DFT results

At the RPBE//rev-vdW-DF2 level, the reaction CH2NH* → CH2* + NH* on Mo/N-terminated β-Mo2N(001) (remark: not checked against measurements) shows a Δ_rE for separately adsorbed species of -0.25 eV. At the rev-vdW-DF2//r2SCAN+rVV10 level, the reaction O-AlMe(OiPr)* + NH2 → O-Al(OiPr)(CH2)* + NH3 (hydrogen abstraction by a radical; following O-H* + AlMe2(OiPr) → O-AlMe(OiPr)* + CH4; the grafted Al is bonded to one O and one OH of the surface) on α-cristobalite SiO2(101) with 4.9 single silanols per nm² (1.63 nm² cell) (remark: not checked against measurements) shows a reaction energy from separated reactants to separated products of -0.37 eV, a net energy change for adsorption plus surface reaction, starting from separated reactants and excluding product desorption of -1.06 eV and an energy cost of releasing the product molecule from the surface into the gas phase of 0.68 eV. According to optB88-vdW//r2SCAN+rVV10, the reaction O-H* + HfCp2Me2 → O-Hf(C5H5)Me2* + CpH (HfCp2Me2 = bis(cyclopentadienyl)dimethylhafnium) at a full inhibitor layer of butanethiol (bound by BuSH + OH* → C4H9S* + H2O; 3.3 per nm²) on amorphous HfO2 surface bearing 6.7 OH groups per nm² (A = 1.19 nm² per cell) (remark: not checked against measurements; a surface atom is drawn up, over an unknown barrier; one patch of a glass that a learned potential made; the separated products may be too high) has a reaction energy from the separated reactants to the separated products of 0.57 eV. According to RPBE//rev-vdW-DF2, the reaction CHNH* → HCN* + H* on Si-terminated tetragonal MoSi2(112) (remark: not checked against measurements; the surface itself rearranges) has a Δ_rE for separately adsorbed species of -0.37 eV.